{"formula": "Pca2₁ ZrO2 with 3.12% Ba on cation sites, compensated by vacancies on 1.56% of O sites", "case": "(001)-oriented film at -3% biaxial strain, single Zr31BaO63 special quasirandom structure, lowest unconstrained polarization-switching path found for 32 formula units", "xc": "HSE06 on r²SCAN+rVV10 geometries", "remark": "not checked against measurements; the path passes a structure below both polar states", "transition-state energy for polarization switching, relative to the initial polar state [meV per formula unit]": 25.7}
{"formula": "wurtzite AlN with 16.7% La on the cation sublattice", "case": "(0001)-oriented film at 0% biaxial strain, single Al40La8N48 special quasirandom structure, lowest unconstrained polarization-switching path found for 48 formula units", "xc": "r2SCAN meta-GGA", "remark": "not checked against measurements", "transition-state energy for polarization switching, relative to the initial polar state [meV per formula unit]": 40.5}
{"formula": "polar Pca2₁ phase of ZrO2 with 6.25 cat.% Ce", "case": "-1% biaxially strained (111) film, disorder represented by a single Zr30Ce2O64 SQS, concerted polarization flip along the tetragonal pathway", "xc": "DFT (PBEsol)", "remark": "not checked against measurements", "transition-state energy for polarization switching, relative to the initial polar state [meV per formula unit]": 33.2, "E_reversed − E_initial (dopants fixed in place) [meV per formula unit]": 4.9, "ferroelectric polarization P_s along c, half of the total reversal 2P_s [μC/cm2]": 53.5}
{"formula": "wurtzite GaN with 16.7% Lu on the cation sublattice", "case": "(0001)-oriented film at -1% biaxial strain, single Ga40Lu8N48 special quasirandom structure, lowest unconstrained polarization-switching path found for 48 formula units", "xc": "r2SCAN meta-GGA", "remark": "not checked against measurements", "transition-state energy for polarization switching, relative to the initial polar state [meV per formula unit]": 98.0}
{"formula": "polar Pca2₁ Hf0.5Zr0.5O2 with cation-site fractions of 6.25% Gd and 6.25% Ta", "case": "stress-free, single Hf14Zr14Gd2Ta2O64 special quasirandom structure, collective polarization reversal through the nonpolar tetragonal intermediate", "xc": "DFT (PBEsol)", "remark": "not checked against measurements; probably an upper bound", "transition-state energy for polarization switching, relative to the initial polar state [meV per formula unit]": 48.2}
{"formula": "wurtzite AlN with 8.33% Lu on the cation sublattice", "case": "biaxially strained (-1%) (0001) film, single Al44Lu4N48 SQS, coherent polarization reversal through the layered hexagonal phase", "xc": "DFT (PBEsol)", "remark": "not checked against measurements", "transition-state energy for polarization switching, relative to the initial polar state [meV per formula unit]": 440.1, "E_reversed − E_initial (dopants fixed in place) [meV per formula unit]": 0.2, "ferroelectric polarization P_s along c, half of the total reversal 2P_s [μC/cm2]": 132.3}
{"formula": "Pca2₁ ZrO2 with 6.25% Sc on cation sites, compensated by vacancies on 1.56% of O sites", "case": "(001)-oriented film at -3% biaxial strain, single Zr30Sc2O63 special quasirandom structure, lowest unconstrained polarization-switching path found for 32 formula units", "xc": "DFT (PBEsol)", "remark": "not checked against measurements; the path passes a structure below both polar states", "transition-state energy for polarization switching, relative to the initial polar state [meV per formula unit]": 21.3}
{"formula": "polar orthorhombic (Pca21) HfO2 with Sc on 6.25% of the cation sites, compensating vacancies on 1.56% of the O sites and uncompensated vacancies on 3.12% of the O sites", "case": "stress-free, one quasi-random Hf30Sc2O61 cell, uniform polarization reversal with oxygen crossing the cation planes, through Pbcm", "xc": "HSE06 on r²SCAN+rVV10 geometries", "remark": "not checked against measurements", "transition-state energy for polarization switching, relative to the initial polar state [meV per formula unit]": 196.0}